DFT results

We ran r²SCAN on AgNiPd2O6 [C2/m] and found that its shear modulus is 27 GPa and its Young's modulus is 72 GPa.
When TaMo4 [I4/mmm] is calculated with r²SCAN, the shear modulus is 122 GPa and the Young's modulus is 316 GPa.
When Ni2SbTe [P-6m2] is calculated with r²SCAN, the shear modulus is 47 GPa and the Young's modulus is 124 GPa.
We ran r²SCAN on Mo3Pt2N [P4132] and found that its shear modulus is 141 GPa and its Young's modulus is 369 GPa.
We ran r²SCAN on K2ZnGe2O6 [C2221] and found that its shear modulus is 23 GPa and its Young's modulus is 60 GPa.
We ran r2SCAN+rVV10 on CaGeSe2 [P21/c] and found that its shear modulus is 21 GPa and its Young's modulus is 53 GPa.
When Y2Sc3Rh2 [C2/m] is calculated with r²SCAN, the shear modulus is 27 GPa and the Young's modulus is 71 GPa.
We ran r2SCAN+rVV10 on thortveitite-type Mg2As2O7 and found that its shear modulus is 58 GPa and its Young's modulus is 149 GPa.